Simulation summary

The (010) surface of orthorhombic AgAsO2F2 in Cmmm was studied in r²SCAN, where its ionization potential equals 7.13 eV.
Within r2SCAN+rVV10, AlP6N11 in C2/m is found to have a density of 3.45 g/cm³ and a cohesive energy of 4.97 eV/atom.
Within rev-vdW-DF2, orthorhombic CaIrGe2 in Cmcm is found to have a density of 8.29 g/cm³, an energy above competing phases of 24 meV/atom and a states at Fermi level of 0.46 per eV per atom.
Within r²SCAN, inverse perovskite rubidium auride oxide is found to have a density of 4.66 g/cm³, an energy above competing phases of 20 meV/atom and a cohesive energy of 2.45 eV/atom.
Within the study of a defect (r2SCAN, against HSE06's band edges, with one trapped carrier's self-interaction removed), Na on Cd's site in PbCd3Si2O9 in P21/c is found to have a dopant's formation energy in mid-gap of 0.85 eV.
tetragonal BaRe2P2 in I4/mmm was studied in r²SCAN, where its magnetic moment equals 0.00 μB/atom.
Within HSE06, tetragonal Ba2HfO4 in I4/mmm is found to have a computed band gap of 4.86 eV.
cubic Cs2AgYCl6 in Fm-3m was studied in r2SCAN+rVV10, without spin-orbit coupling, averaged at 300 K, over all directions, where its mean hole mass equals 1.22 mₑ.
Within r²SCAN, the (150) surface of orthorhombic Hf2ZrAlN in Cmcm is found to have a work function of 3.55 eV.
Within r2SCAN+U, tetragonal CuGaAlO4 in P4122 is found to have a magnetic moment of 0.00 μB/atom.
Within r2SCAN+U, V3(PO4)2 in P4332 is found to have a density of 4.21 g/cm³ and an energy above competing phases of 32 meV/atom.
rhombohedral Cs3Cu3Sb2O8 in R-3m was studied in r²SCAN, where its volume equals 21.3 Å³/atom.
orthorhombic ReIr2 in Pnma was studied in r²SCAN, where its shear modulus equals 200 GPa and its Young's modulus equals 514 GPa.
Mn2AsTe in P-6m2 was studied in r²SCAN, where its formation energy equals -0.40 eV/atom.
Li3SiS in R-3m was studied in r²SCAN, where its density equals 1.68 g/cm³, its energy above competing phases equals 31 meV/atom and its cohesive energy equals 3.43 eV/atom.
CsZr2(AsO4)3 in R-3c was studied in r2SCAN+rVV10, where its volume equals 16.3 Å³/atom.
orthorhombic CsHf2B6 in Pbcm was studied in r²SCAN, where its formation energy equals -0.55 eV/atom.
Within r²SCAN, Ba2PbTiO6 in Pc is found to have a density of 7.23 g/cm³, an energy above competing phases of 19 meV/atom and a cohesive energy of 5.50 eV/atom.
Within r2SCAN+U+rVV10, monoclinic Mn3O2(TeO3)2 in C2 is found to have a computed band gap of 0.42 eV.
The (110) surface of tetragonal Na2GaAlSe4 in I-42m was studied in r²SCAN, where its ionization potential equals 4.36 eV.
Within r²SCAN, Ti4Hg2AlN2 in R3m is found to have a formation energy of -1.05 eV/atom.
monoclinic Ti4F15 in P21 was studied in r2SCAN+U+rVV10, where its formation energy equals -3.57 eV/atom.
Within r2SCAN+U, monoclinic Zn15Ni13Mn2O30(OH)2 in Cm is found to have a density of 6.47 g/cm³ and an energy above competing phases of 83 meV/atom.
orthorhombic Sr2LaCu2ZnSi3 in Cmcm was studied in LDA, where its density equals 5.15 g/cm³, its energy above competing phases equals 46 meV/atom and its states at Fermi level equals 0.33 per eV per atom.
Within r2SCAN+rVV10, Hf8ON2 in C2/m is found to have a density of 13.40 g/cm³, an energy above competing phases of 26 meV/atom, a cohesive energy of 7.30 eV/atom and a states at Fermi level of 0.42 per eV per atom.
Within r2SCAN+rVV10, SrCa(SO4)2 in Amm2 is found to have a magnetic moment of 0.00 μB/atom.
Within PBEsol, the (11-22) surface of hexagonal Pt2ZrAl in P63/mmc is found to have a work function of 4.09 eV.
tetragonal LaYPd2As2O2 in P4mm was studied in r²SCAN, where its volume equals 17.7 Å³/atom.
Within r²SCAN, NaZrIr5Si2 in P4/mmm is found to have a density of 13.02 g/cm³, an energy above competing phases of 136 meV/atom, a cohesive energy of 6.34 eV/atom and a states at Fermi level of 0.41 per eV per atom.
Within HSE06, monoclinic Sr7BeMn16F48 in Cm is found to have a computed band gap of 4.59 eV.
triclinic TlPr23As8O48 in P1 was studied in r²SCAN, where its density equals 6.26 g/cm³ and its energy above competing phases equals 50 meV/atom.
Within r2SCAN+rVV10, tetragonal In4AsSe3 in I4/mmm is found to have a volume of 24.0 Å³/atom.